First-principles data

HISS gives Sr2Ca2Mg2Sb2AsP in Cm a volume per atom of 28.7 A^3/atom.
DFT-PBEsol predicts that ScPtZn in P-62m has a volume per atom of 16.9 A^3/atom.